Computed values

Q: What does PBEsol give for Ag2 Ge1 Hg1 Se2 Te2 (space group Fmm2)?
A: The formation energy from the elements is -0.1 eV per atom.

Q: What does PET-OMAD-S (machine-learned potential) give for Ag2 Ca1 S2 (space group I4<sub>1</sub>/amd) (remark: without LO-TO splitting)?
A: The highest-frequency Γ mode without LO–TO splitting is 346 cm-1.

Q: What does PBEsol give for Cl6 Hg1 Na2 Pb1 (space group R3) (uniaxially strained by -1.5% along [1-100])?
A: The E<sub>strained</sub> − E<sub>unstrained</sub> is 0.357 meV per atom and the longitudinal stress in uniaxial tension (+) or compression (−) is -0.287 GPa.

Q: What does r2SCAN+SOC give for RuIrGeSi (space group P4mm)?
A: The formation energy from the elements is -0.3 eV per atom.

Q: What does HSE06 give for Fr3CsPt2H4 (space group Amm2)?
A: The calculated band-gap energy is 2.1 eV.

Q: What does MS2 give for Ge1 Li2 Mg1 S2 Se2 (space group C2)?
A: The calculated band-gap energy is 2.7 eV.

Q: What does r2SCAN give for Al3 Ru4 W1 (space group P4/mmm)?
A: The phonon-limited in-plane resistivity ρ<sub>ab</sub> at 300 K is 8.299 μΩ-cm, the ρ<sub>ph</sub>(300 K) along c is 11.44 μΩ-cm, the λ is 0.156 and the electron mean free path (EMFP) at 300 K is 22.58 nm.

Q: What does HSE06 give for Ag5 Sn1 (space group R32)?
A: The mean atomic volume is 19 Å^3/atom.